Calculated properties

Crystal	Space group	Case	Theory	Remark	Result
process e⁻ + YCl$_2$(NiPr$_2$) → YCl$_2$⁻ + NiPr$_2$ (DEA, gas phase)	-	-	PBE0-D3(BJ)//ωB97X-D3(BJ)	not checked against measurements	thermochemical threshold E$_{th}$(0 K) 2.44 eV
Mo$_3$Al intermetallic	Pm-3n	Li-on-Al substitution	r²SCAN	-	Bader charge on Li 0.81 e; Li magnetic moment 0 μB; V$_{rel}$ -2.2 Å^3; closest Li-Mo contact 2.75 angstrom
amorphous In-Ga-Zn-O (In:Ga:Zn = 2:1:3)	-	Ga atom (bonded to 4 O; 2.90 Å from the defect) at an O vacancy holding two H (charge +2; as one H on metal and a hydroxyl; the missing O was bonded to 3 In and 1 Zn; nearest metals In at 2.1 Å, In at 2.1 Å, Zn at 2.5 Å, In at 2.6 Å and Zn at 3.2 Å)	HSE06 on r2SCAN geometries	such values missed their lab check; a learned potential made the glass	nuclear quadrupole coupling constant C_Q of ⁷¹Ga 16.6 MHz
ligand dissociation step on Rh(100) (BH$_2$OC(CF$_3$)(CHC(CF$_3$)(O))* → hfac* + BH$_2$*)	-	hfac: hexafluoroacetylacetonate	rev-vdW-DF2	this method missed its lab check	transition-state level on the energy profile, with the gas-phase reactant as zero -1.95 eV
zinc-blende gallium arsenide	F-43m	Te-on-As substitution adjacent to a vacant As site, net spin 0 μB at charge +2 and 1 μB at charge +1	DD-r2SCAN	one charge is never the lowest (negative U); one vibration describes it poorly; such values missed their lab check	Huang–Rhys factor in charge state +2, starting from the geometry of charge state +1 37; effective phonon energy ħΩ in charge state +2, along the +2/+1 configuration coordinate 12 meV; Huang–Rhys factor in charge state +1, starting from the geometry of charge state +2 40; effective phonon energy ħΩ in charge state +1, along the +2/+1 configuration coordinate 12 meV; emission bandwidth at 0 K for electron capture by a center of charge +2 0.12 eV
amorphous indium-gallium oxide (1:2 In:Ga)	-	O atom (bonded to 1 In and 2 Ga; 3.87 Å from the defect) at interstitial H (charge +1; as a hydroxyl; nearest metals Ga at 2.5 Å, Ga at 2.6 Å, Ga at 2.8 Å, Ga at 2.9 Å and In at 3.1 Å)	LAK on r2SCAN geometries	such values missed their lab check; a learned potential made the glass; includes a lasting rearrangement of the glass	oxygen-17 quadrupolar coupling C_Q 3.67 MHz
amorphous In-Zn oxide (In:Zn = 1:1)	-	O atom (bonded to 3 In and 1 Zn at 1.94 to 2.24 Å), defect-free, quenched sample 6	LAK on r2SCAN geometries	such values missed their lab check; a learned potential made the glass	oxygen-17 quadrupolar coupling C_Q 2.54 MHz
amorphous gallium-zinc oxide (1:5 Ga:Zn)	-	Zn atom (bonded to 4 O; to 3 O without the defect; 2.45 Å from the defect) at interstitial H (charge -1; as a hydroxyl; nearest metals Zn at 2.3 Å, Zn at 2.4 Å, Zn at 2.5 Å, Ga at 2.5 Å and Zn at 2.7 Å)	r²SCAN	such values missed their lab check; a learned potential made the glass; metals trap two of the electrons, and in HSE06 such forms are almost never as stable as charge +1; includes a lasting rearrangement of the glass	C_Q(⁶⁷Zn) 40.1 MHz; asymmetry parameter η of the electric field gradient tensor 0.59
H$_3$O⁺-assisted cleavage of the Si–Ge bond by HF in water for the SiH$_3$-GeH$_3$ cluster model of SiGe	-	3 further explicit waters, etchant at 1 mol/L, its parts already together, direct path with no adduct	PBE0-D3(BJ)/SMD//B3LYP-D4	this method missed its lab check	Gibbs energy change ΔG for forming the prereaction complex from the separated reactants at 25 °C 26.8 kJ mol⁻¹; G$_{rel}$ of the TS (Si–F formation + Si–Ge scission + 3 H transfers, 25 °C, zero at isolated reactants) 121.5 kJ mol⁻¹; ΔG$_{PC}$ relative to isolated reactants (T = 25 °C) -33.2 kJ mol⁻¹
monoclinic HfO2	P21/c	interstitial W, net spin 1 μB at charge +3 and 0 μB at charge +2	HISS	the host also self-traps holes; from an extrapolated curve; such barriers missed their lab check, and real ones can be far lower	E$_b$,p (classical, CC diagram, q = +2 before capture) 2.29 eV
Re_4 on clean rutile TiO$_2$(110)	-	lowest form found, unreacted with the surface	rev-vdW-DF2	the same calculation in r2SCAN+rVV10 missed its lab check; rests on an intact structure that is metastable against reacting with the surface; depends on the slab's thickness	per-atom dissociation energy of the supported cluster into isolated adatoms 2.01 eV; energy required to detach a single atom from the cluster onto the bare surface as an isolated adatom 2.72 eV; formation energy per metal atom (reference: bulk metal) 2.86 eV; E$_b$/n relative to isolated gas-phase atoms (positive = bound) 5.22 eV; binding energy relative to separate adsorbed clusters of 2 and 2 atoms (positive if bound) 2.65 eV
bilayer of SnSSe (S-Sn-Se from the bottom) in AbC BcA stacking	-	sites lettered from the bottom, anions in capitals	optB86b-vdW	not checked against measurements	potential step (top vacuum minus bottom vacuum) 612.7 mV; interlayer C-mode frequency (rigid-layer approximation) 14.0 cm-1; layer-breathing phonon frequency with the layers treated as rigid 28.3 cm-1